First-principles data

Q: What does G0W0@ωB97X-D3(BJ)//ωB97X-D3(BJ) give for gaseous BOCl (name: chlorooxoboron) (remark: not checked against measurements)?
A: The binding energy of occupied level 5, counted from the highest, with levels of like energy grouped is 27.7 eV and the binding energy of occupied level 6, counted from the highest, with levels of like energy grouped is 31.1 eV.

Task: estimate the rev-vdW-DF2 with HSE06 band edges result for the point defect Cr_Zn in cubic MgZn3Se4 (space group #215) (ordered alloy, elemental reference states for all atomic chemical potentials) (remark: not checked against measurements).
Answer: formation energy for E_F in the middle of the band gap 1.61 eV and equilibrium charge state for a mid-gap Fermi level 0.00 e

Task: estimate the DD-RSH-CAM result for Fe on Zn's site in MgZnO2 (space group Pmc21) (an ordered alloy) (remark: less sure for a partly filled d or f shell; the host's gap may be too wide; this method missed its lab check).
Answer: (3+/1+) transition level above the valence band 1.00 eV, (3+/1+) transition level below the conduction band 4.73 eV, (1+/0) donor level above the valence band 4.62 eV and (1+/0) donor level below the conduction band 1.11 eV

Task: estimate the B3LYP-D4/C-PCM result for the first transition state in the aqueous cleavage of the Si-C bond of Si(OH)3-CF3 (a cluster model of a low-k film, as made or after a plasma) by water (3 further explicit waters, in pure water, associative path; at this point: Si-O forms).
Answer: Si–C_LG distance (LG: leaving group) 1.948 Å, unsigned wavenumber of the imaginary mode 100 cm⁻¹, interatomic distance r(Si-O) for the developing bond 2.389 Å and angle between the forming bond and the leaving-group bond 176 deg

Task: estimate the r2SCAN+rVV10//rev-vdW-DF2 result for SiHCl3/TaSi2(10-12) (Si termination, CH3 precoverage 7.9 nm⁻²) (lateral cell area: 1.53 nm²) (remark: the same calculation in rev-vdW-DF2 missed its lab check on clean surfaces; the surface itself rearranges; the layer has a lower arrangement that the search missed).
Answer: adsorption energy E_ads (negative = bound) -0.40 eV

Task: estimate the r2SCAN on r2SCAN+rVV10 geometries result for an O atom (in C5HF4O2; bonded to C, and to 3 Ti of the surface; one of 2 alike) of reacted hexafluoroacetylacetone (enol) (split into C5HF4O2 (on Ti), 2 × F (on Ti) and H (on Ti)) on clean Ti(0001) (adsorption density 0.84 nm⁻²) (remark: other products may be lower).
Answer: ground-state partial charge on O from Bader analysis -1.29 e, Q_Bader of O (final state, incl. core-hole charge) -0.80 e, core-hole-induced increase in the adsorbate's Bader electron count (overestimates CT) 0.51 and max–min spread in initial-state O 1s chemical shifts among like atoms 0.16 eV

Task: estimate the transition-state theory with Eckart tunneling on r2SCAN-D4//ωB97X-D3(BJ) (ωB97X-V for some structures) result for the gas-phase oxygen transfer Ru(cymene) + N2O → RuO(cymene) + N2 (cymene: p-cymene) (remark: the same calculation in ωB97M-V missed its lab check on rates; needs a change of spin, so may be far slower; overstated, as the saddle lies below the reactants; a far lower saddle may exist).
Answer: log10 of the triplet-channel high-pressure limiting rate coefficient in cm³ molecule⁻¹ s⁻¹ at 100 °C -9.5, log10 of the triplet-channel high-pressure limiting rate coefficient in cm³ molecule⁻¹ s⁻¹ at 200 °C -9.7, log10 of the triplet-channel high-pressure limiting rate coefficient in cm³ molecule⁻¹ s⁻¹ at 300 °C -10.3 and log10 of the triplet-channel high-pressure limiting rate coefficient in cm³ molecule⁻¹ s⁻¹ at 400 °C -10.9

Task: estimate the r2SCAN on HSE06 geometries result for the Sn_C-O_C complex in cubic carbon (C) (space group #227) (charge +1, spin 1/2, about Cs symmetry, nucleus: C with 4 C at 1.53 to 1.55 Å, 2.35 Å from the atom with the most spin) (remark: in a test radical the isotropic part was over 25% off the all-electron value).
Answer: A_iso(¹³C) 23.7 MHz and b(¹³C) (where A∥ = a + 2b) 3.18 MHz

Task: estimate the PBEsol on HSE06 geometries result for the point defect Ag_Hf in monoclinic hafnia (charge +2, spin 1/2, about C1 symmetry, nucleus: Hf with 7 O at 2.01 to 2.28 Å, 2.2 Å from the atom with the most spin, mean of 2 alike) (remark: the isotropic part lacks core polarization).
Answer: isotropic hyperfine coupling constant of ¹⁷⁷Hf -11.1 MHz and dipolar ¹⁷⁷Hf hyperfine coupling constant T (A∥ = a_iso + 2T) 0.56 MHz

Task: estimate the harmonic transition-state theory on r2SCAN+rVV10//rev-vdW-DF2 result for SiHCl3(a) → SiHCl2(a) + Cl(a) on Si-terminated Mo3Si(110) predosed to a coverage of 7.4 Br atoms/nm² (lateral cell area: 1.35 nm²) (remark: the same calculation in rev-vdW-DF2 missed its lab check on clean surfaces' barriers; an adsorbed state may be short-lived; the barrier may be too high, as the path starts above the reactants' lowest state; the layer rearranges into a higher form than its reference, and a lower one may exist; a lower path may have been missed).
Answer: lg(k_rev/s⁻¹) at 300 °C, site-normalised, unit coverages 7.2

Q: What does ωB97X-D3(BJ) give for the gas-phase ligand exchange Mo((CH3)3CN)2Cl2 + AlH3 → MoH((CH3)3CN)2Cl + AlH2Cl?
A: The S(TS) − ΣS(isolated starting reactants) at 298 K and 1 bar for step 2 of 2 on the singlet path is -174.5 J/(mol K) and the ZPE correction to the TS enthalpy relative to the isolated reactants (singlet surface, step 2 of 2) is 13.6 kJ mol⁻¹.

Task: estimate the ωB97X-D3(BJ) result for the transition state of the gas-phase protolysis Si(OCH3)4 + HI → SiI(OCH3)3 + CH3OH (singlet path).
Answer: H···O separation in the nascent bond 0.99 Å and BO_Mayer(H–O) of the forming bond 0.84